Calculated properties

We ran r2SCAN meta-GGA on trigonal RbPtAtO₆ (#149) and found that its mean Bader charge (Rb) is 0.92 e, its mean Bader charge (Pt) is 1.76 e, its mean Bader charge (At) is 3.06 e and its mean Bader charge (O) is -0.96 e.
When monoclinic K₂Li₂ZrO₄ (#12) is calculated with r2SCAN meta-GGA, the mean Bader charge (K) is 0.82 e, the mean Bader charge (Li) is 0.87 e, the mean Bader charge (Zr) is 2.58 e and the mean Bader charge (O) is -1.49 e.
We ran r2SCAN meta-GGA on TiVS2 (Pmma) and found that its mean Bader charge (Ti) is 1.47 e, its mean Bader charge (V) is 1.28 e and its mean Bader charge (S) is -1.38 e.
When rhombohedral GeBi₂Po₄ (#166) is calculated with r²SCAN+rVV10, the mean Bader charge (Ge) is 0.27 e, the mean Bader charge (Bi) is 0.50 e and the mean Bader charge (Po) is -0.32 e.
We ran r2SCAN meta-GGA on tetragonal VPd₂Au₂ (#139) and found that its mean Bader charge (V) is 1.09 e, its mean Bader charge (Pd) is -0.47 e and its mean Bader charge (Au) is -0.07 e.
We ran r²SCAN+rVV10 on Cs5PTe (P4/mmm) and found that its mean Bader charge (Cs) is 0.67 e, its mean Bader charge (P) is -1.86 e and its mean Bader charge (Te) is -1.47 e.
When monoclinic Rb₆Au₃ICl₂ (#12) is calculated with r²SCAN+rVV10, the mean Bader charge (Rb) is 0.81 e, the mean Bader charge (Au) is -0.79 e, the mean Bader charge (I) is -0.79 e and the mean Bader charge (Cl) is -0.86 e.
When PdAgSb6 (C2/m) is calculated with r²SCAN+rVV10, the mean Bader charge (Pd) is -0.49 e, the mean Bader charge (Ag) is -0.15 e and the mean Bader charge (Sb) is 0.11 e.